* amorphous InGaZnO4, Zn atom (neighbours O at 1.90, 1.96 and 2.02 Å; nearest metal In at 3.03 Å; 1.89 Å from the defect) at an O vacancy (charge +1; the missing O was bonded to 2 In and 2 Zn; nearest metals Zn at 1.9 Å, In at 2.1 Å, In at 2.4 Å, Ga at 3.0 Å and Zn at 3.4 Å): r2SCAN meta-GGA (remark: a learned potential made the glass; it may ionize in a larger cell; this form is never the stable one in HSE06) s-orbital spin population in the atom's PAW sphere 0.044 electrons, p spin population ρp inside the atom's PAW sphere 0.040 electrons, d-orbital spin population in the atom's PAW sphere 0.007 electrons